Calculated properties

[rev-vdW-DF2] ferromagnetic Co(0001) with one Co atom at a depth of 1.9 Å replaced by Zn: height h of Zn above the top atoms of the bare surface = -1.96 Å, shift of Zn from its lattice site = 0.02 Å, shortest d(Zn–Co) = 2.49 Å, QTAIM charge of Zn = 0.15 e, change in the slab's magnetic moment = -2.5 μB, maximal displacement magnitude among host atoms = 0.06 Å